DFT results

At the r²SCAN level, Nb2IrPt5 (I4/mmm, #139) (-3% uniaxial strain parallel to [100]) (remark: without LO-TO splitting) shows a highest zone-center phonon of 194 cm-1. At the G0W0+BSE level, Cs2LiAlCl6 (Fm-3m) shows a refractive index at 589 nm with excitons of 1.778. At the PBEsol level, LuCuO2 (P63/mmc, #194) shows a bulk modulus of 135 GPa. According to HSE06, Ca3Zn2Ga (P4/mmm, #123) has a bulk modulus of 34 GPa.